First-principles data

DFT (r2SCAN) gives the Sc2MgO(10-13) surface in P6_3/mmc, hexagonal a surface energy of 1.08 J/m².
r2SCAN+rVV10 predicts that the (100) surface of Ca5Sn2As6 in Pbam (another cut) (remark: may be polar) has a surface energy of 0.77 J/m².
r2SCAN+rVV10 predicts that the BaAu2SiSe4(010) surface in I222, orthorhombic has a surface energy of 0.29 J/m².
DFT (r2SCAN) predicts that the (331) surface of CoBe2 in Fd-3m has a surface energy of 2.78 J/m².